First-principles data

According to HSE, Ca2PtCuAs2 (P-6m2) has a density of 6.43 g/cm³ and an energy above competing phases of 25 meV/atom.
According to r²SCAN, TaNb$_{3}$C$_{4}$ (Cmmm, orthorhombic) has a density of 9.39 g/cm³, an energy above competing phases of 13 meV/atom, a cohesive energy of 7.87 eV/atom and a states at Fermi level of 0.33 per eV per atom.
According to r²SCAN, Zn$_{2}$RhV$_{3}$O$_{8}$ (R$\bar{3}$m, rhombohedral) has a density of 5.73 g/cm³ and a cohesive energy of 5.31 eV/atom.
According to r²SCAN, V3Mo2Re4N8 (P31m) has a density of 11.52 g/cm³, an energy above competing phases of 37 meV/atom, a cohesive energy of 6.15 eV/atom and a states at Fermi level of 0.24 per eV per atom.
According to r²SCAN, Mg4Mo6O15 (Fmm2) has a density of 5.50 g/cm³, an energy above competing phases of 109 meV/atom and a cohesive energy of 5.62 eV/atom.
Experiment gives PbLu2Se4 (Pnma) a density of 7.8206 g/cm³ (orthorhombic, calculated from X-ray cell). According to r2SCAN+rVV10, PbLu$_{2}$Se$_{4}$ (Pnma, orthorhombic) has a density of 7.88 g/cm³, an energy above competing phases of 4 meV/atom and a cohesive energy of 4.98 eV/atom.
According to r²SCAN, MoB$_{2}$O$_{6}$ (P$\bar{1}$, triclinic) has a density of 3.17 g/cm³ and a cohesive energy of 6.19 eV/atom.
At the r²SCAN level, CuAl$_{3}$PN$_{5}$ (P2$_{1}$, monoclinic) shows a density of 4.01 g/cm³, an energy above competing phases of 55 meV/atom and a cohesive energy of 5.27 eV/atom.
At the r²SCAN level, TaO(PO$_{4}$) (tantalum oxyphosphate) (P4/n, tetragonal) shows a density of 5.84 g/cm³, an energy above competing phases of 20 meV/atom and a cohesive energy of 6.44 eV/atom.
At the r²SCAN level, Li$_{4}$BaSrCaSi$_{2}$N$_{6}$ (C2, monoclinic) shows a density of 3.89 g/cm³, an energy above competing phases of 38 meV/atom and a cohesive energy of 4.39 eV/atom.
According to r2SCAN+rVV10, Ga$_{2}$AlP$_{3}$HCl (C2/m, monoclinic) has a density of 3.06 g/cm³, an energy above competing phases of 17 meV/atom and a cohesive energy of 3.69 eV/atom.
At the r2SCAN+U level, Li$_{2}$FeAlO$_{4}$ (Pc, monoclinic) shows a density of 3.16 g/cm³ and an energy above competing phases of 24 meV/atom.
According to r²SCAN, Hf$_{16}$Ni$_{31}$InAl$_{16}$ (I$\bar{4}$m2, tetragonal) has a density of 9.69 g/cm³, an energy above competing phases of 42 meV/atom, a cohesive energy of 5.38 eV/atom and a states at Fermi level of 0.68 per eV per atom.
At the r²SCAN level, Zr$_{2}$TiPb$_{2}$C$_{2}$ (R$\bar{3}$m, rhombohedral) shows a density of 8.77 g/cm³, an energy above competing phases of 121 meV/atom, a cohesive energy of 5.90 eV/atom and a states at Fermi level of 0.34 per eV per atom.
According to r²SCAN, Ba$_{4}$P$_{2}$S (I$\bar{4}$2d, tetragonal) has a density of 4.61 g/cm³, an energy above competing phases of -25 meV/atom and a cohesive energy of 4.16 eV/atom.
According to r²SCAN, Nb$_{2}$GaN (Cmcm, orthorhombic) has a density of 8.18 g/cm³, a cohesive energy of 5.89 eV/atom and a states at Fermi level of 0.377 per eV per atom.
According to r2SCAN+rVV10, Sn$_{3}$GeSe$_{4}$ (Pm, monoclinic) has a density of 5.86 g/cm³, an energy above competing phases of 15 meV/atom and a cohesive energy of 3.54 eV/atom.
According to r²SCAN, V$_{2}$Te (Pmmn, orthorhombic) has a density of 7.05 g/cm³, an energy above competing phases of 289 meV/atom, a cohesive energy of 4.01 eV/atom and a states at Fermi level of 0.67 per eV per atom.
At the r2SCAN+rVV10 level, Ba$_{5}$Sc$_{2}$NbO$_{9}$Br$_{2}$ (P4mm, tetragonal) shows a density of 5.74 g/cm³, an energy above competing phases of 50 meV/atom, a cohesive energy of 6.11 eV/atom and a states at Fermi level of 0.08 per eV per atom.
At the r²SCAN level, NaGdIn11Al3F24 (Cmmm) shows a density of 4.50 g/cm³, an energy above competing phases of 123 meV/atom and a cohesive energy of 4.23 eV/atom.
Experiment gives LiBr (Fm-3m) a density of 3.4703 g/cm³ (NaCl structure, 295 K) and a cohesive energy of 3.25 eV per atom (from formation heats). At the r2SCAN+rVV10 level, rock-salt lithium bromide (Fm$\bar{3}$m, cubic) shows a density of 3.58 g/cm³, an energy above competing phases of -927 meV/atom and a cohesive energy of 3.29 eV/atom.
According to r2SCAN+rVV10, CsNb$_{4}$Si$_{4}$Sb$_{4}$ (Cmmm, orthorhombic) has a density of 5.69 g/cm³, an energy above competing phases of 130 meV/atom, a cohesive energy of 4.90 eV/atom and a states at Fermi level of 0.45 per eV per atom.
At the r²SCAN level, Ni$_{2}$Ir$_{3}$Ga$_{3}$ (P4/mmm, tetragonal) shows a density of 14.39 g/cm³, an energy above competing phases of 122 meV/atom, a cohesive energy of 5.13 eV/atom and a states at Fermi level of 0.62 per eV per atom.
At the r²SCAN level, Hf$_{8}$HgZn$_{2}$C$_{6}$Bi (P2$_{1}$/m, monoclinic) shows a density of 12.15 g/cm³, an energy above competing phases of 27 meV/atom, a cohesive energy of 6.49 eV/atom and a states at Fermi level of 0.22 per eV per atom.
At the r²SCAN level, BaYSnP$_{3}$ (C2/m, monoclinic) (non-spin-polarized) shows a density of 4.38 g/cm³ and a cohesive energy of 4.30 eV/atom.
At the r²SCAN level, W$_{2}$Ir$_{2}$C (P6$_{3}$/mmc, hexagonal) shows a density of 19.35 g/cm³, an energy above competing phases of 137 meV/atom, a cohesive energy of 7.71 eV/atom and a states at Fermi level of 0.43 per eV per atom.
According to r2SCAN+U, WTeO$_{6}$ (Imma, orthorhombic) has a density of 5.18 g/cm³ and an energy above competing phases of 25 meV/atom.
At the r2SCAN+rVV10 level, Ba2SiS3F2 (Pnma) shows a density of 4.09 g/cm³, an energy above competing phases of 17 meV/atom and a cohesive energy of 5.14 eV/atom.
According to r2SCAN+rVV10, K2GeP2 (Ibam) has a density of 2.54 g/cm³, an energy above competing phases of -27 meV/atom and a cohesive energy of 3.09 eV/atom.
At the r2SCAN+rVV10 level, ErNb4Se8 (P-6m2) shows a density of 6.52 g/cm³, an energy above competing phases of 15 meV/atom and a states at Fermi level of 0.37 per eV per atom.
At the r2SCAN+rVV10 level, Cs$_{4}$Ca$_{4}$La$_{10}$Te$_{15}$ (P$\bar{3}$m1, trigonal) shows a density of 5.13 g/cm³, an energy above competing phases of 34 meV/atom, a cohesive energy of 4.45 eV/atom and a states at Fermi level of 0.53 per eV per atom.
According to r²SCAN, BaIrGa$_{3}$ (Imma, orthorhombic) has a density of 8.06 g/cm³, an energy above competing phases of -1 meV/atom, a cohesive energy of 4.13 eV/atom and a states at Fermi level of 0.27 per eV per atom.